Computed values

compound	symmetry	functional	result
orthorhombic Hf3B3C	No. 63	DFT (r2SCAN)	imaginary part of the dielectric constant due to interband transitions at 0.5 eV 21; imaginary part of the dielectric constant due to interband transitions at 0.75 eV 19; imaginary part of the dielectric constant due to interband transitions at 1 eV 20; imaginary part of the dielectric constant due to interband transitions at 1.25 eV 24; imaginary part of the dielectric constant due to interband transitions at 1.5 eV 22; imaginary part of the dielectric constant due to interband transitions at 2 eV 17
NdNi4Si	Cmmm	DFT (r2SCAN)	resistivity × MFP, worst axis 15.2 ×10⁻¹⁶ Ω m²